Crystal; Symmetry; System; measured; Functional; Remark; Result
amorphous In-Ga-Zn oxide (In:Ga:Zn = 2:1:1); -; "Zn atom (bonded to 4 O; 3.28 Å from the defect) at an O vacancy holding one H (charge +1; as H on metal; the missing O was bonded to 2 In and 2 Zn; nearest metals Zn at 2.0 Å, In at 2.2 Å, In at 2.2 Å, Zn at 2.5 Å and Zn at 3.5 Å)"; -; r2SCAN; "such values missed their lab check; a learned potential made the glass"; "⁶⁷Zn quadrupolar coupling constant C_Q 14.0 MHz; η_Q 0.47"
reaction Ir(EtCp)(cod)* → Ir(cyclo[C(CHCH3)CHCHCHCH])(cod)* + H* on Ir(111) precovered with 5.0 O per nm²; -; 1.61 nm² cell, cod: 1,5-cyclooctadiene; -; RPBE//rev-vdW-DF2; -; "forward activation barrier from the adsorbed reactant 1.44 eV; transition-state destabilisation relative to the clean surface, both energies referenced to the gas (positive = less stable) 0.16 eV"
B2 CaCd; Pm-3m; -; a = 3.83 Å (bcc); RPBE; -; lattice constant a 3.920 angstrom
LiRuIn2; Fm-3m; (111) top surface, current along [10-1], single crystal with fully diffuse surfaces; -; r2SCAN + a Boltzmann size-effect model; "not checked against measurements; its bulk resistivity comes from a calculation that missed its lab check"; "resistivity at 295 K for a film thickness of 5 nm 19.9 uOhm cm; resistivity at 295 K for a film thickness of 10 nm 15.7 uOhm cm; resistivity at 295 K for a film thickness of 20 nm 13.4 uOhm cm"
bond-breaking step Si2H6* → SiH3SiH2* + hydrogen adatom on molybdenum (110) with a preadsorbed (CH3)3CN density of 1.7 nm⁻²; -; surface cell area 1.75 nm²; -; harmonic transition-state theory on rev-vdW-DF2; "this method missed its lab check on clean surfaces' barriers; an adsorbed state may be short-lived; only a state on top of the layer, and a chemisorbed one may have been missed; it may split as it lands; the saddle is mainly another motion than the bond's breaking"; "lg(k_fwd/s⁻¹) at 200 °C 11.2; lg(k_fwd/s⁻¹) at 300 °C 11.3; lg(k_fwd/s⁻¹) at 400 °C 11.3"
clean Si(001)-2×1; -; "reaction SiCl4(g) → SiCl3* + Cl* (dissociative adsorption; the two halves go to the two atoms of one dimer) at whichever two nearby dimer atoms give the lowest path (bare Si and bare Si), 2.36 nm² cell"; -; rev-vdW-DF2//r2SCAN+rVV10; not checked against measurements; "ΔE_ads before reaction (negative if bound) -0.42 eV; ΔE_rxn from the separated reactants to the product -2.43 eV"
GaN; -; magnesium–hydrogen complex (Mg_Ga–H_i), charge 0, Cs symmetry, local vibrational mode: the 4th highest of 4, mostly of atoms other than the defect's H, in a phonon gap; -; r2SCAN; -; "mode kinetic energy fraction on N at 1.03 Å from the defect's H 0.73; fractional contribution to the mode kinetic energy from a Mg atom in the neighbourhood of the defect 0.12; fractional contribution of the defect's hydrogen atom to the kinetic energy of the mode 0.05"
amorphous SiO2 surface at a coverage of 4.1 OH per nm²; -; "C atom (in a molecule with no bond to the surface; bonded to O and Ru; C-O 1.17 Å, C-Ru 1.86 Å) of intact adsorbed tricarbonyl(1,3-cyclohexadiene)ruthenium, coverage = 0.69/nm2"; -; r2SCAN ΔSCF on r2SCAN+rVV10 geometries; "not checked against measurements; one small patch, and a learned potential made the glass; the surface is metastable, as it has a lower form"; "core-level C 1s binding-energy shift (relative to C bonded to O and Ru in gaseous Ru(chd)(CO)3) -0.28 eV; initial-state part of the C 1s shift (relative to C bonded to O and Ru in gaseous Ru(chd)(CO)3) 0.73 eV; final-state (screening) part of the C 1s shift (relative to C bonded to O and Ru in gaseous Ru(chd)(CO)3) -1.01 eV"
α-Al2O3; -; germanium–vacancy complex (Ge_Al–V_O), charge +1, atom: Ge with 5 O at 1.91 to 2.43 Å, part of the defect; -; PBEsol ΔSCF on r2SCAN geometries; such values missed their lab check; Ge 2p core-level shift with respect to Ge_Al in the +1 charge state -0.90 eV
Ga-substituted wurtzite Al0.75Sc0.25N (8.33% cation-site substitution); -; (0001) layer biaxially strained by +2%, one quasi-random Al32Sc12Ga4N48 structure, one polar domain; -; r2SCAN+rVV10; -; "clamped-ion piezoelectric stress constant e33 -0.41 C/m2; e33 (internal-strain contribution) 3.14 C/m2; C33 (clamped-ion) 362 GPa"
Si0.5Ge0.5(100)-(2×1), with one H on each dimer atom; -; etch step H2O2(g) → H2O (near the surface, with no covalent bond to it) + O (on its neighbour Si and a further Si), with the surface's Si-Si parted (the first reaction of H2O2 near the Ge-Si back bond of (*Si)2(*SiH)GeH), at a site where one Si atom starts bonded to Si at 2.35, Ge at 2.38, Ge at 2.40, Ge at 2.41 Å, 1.22 nm² cell; -; transition-state theory on HSE06-D3(BJ)//r2SCAN+rVV10 with a ωB97M-V cluster correction; "r2SCAN+rVV10 missed its lab check on barriers; another bond may react more easily; one random arrangement of the alloy"; "log10 of the reaction rate per free site (s⁻¹) from the gas at 1 Torr and 25 °C -13.4; log10 of the reaction rate per free site (s⁻¹) from the gas at 1 Torr and 250 °C -6.6; log10 of the reaction rate per free site (s⁻¹) from the gas at 1 Torr and 600 °C -2.7; log10 of the unimolecular rate constant in s⁻¹ at 25 °C, adsorbed state to transition state -7.5; log10 of the unimolecular rate constant in s⁻¹ at 250 °C, adsorbed state to transition state 0.8; log10 of the unimolecular rate constant in s⁻¹ at 600 °C, adsorbed state to transition state 5.3"
elementary step CH3CH2CH3* + * → CH3CH2CH2* + H* on C54-TiSi2(111) with Si termination; -; -; -; r2SCAN+rVV10//rev-vdW-DF2; the same calculation in rev-vdW-DF2 missed its lab check; "forward activation barrier from the adsorbed reactant 1.47 eV; apparent activation energy relative to the gas-phase reactant 1.18 eV"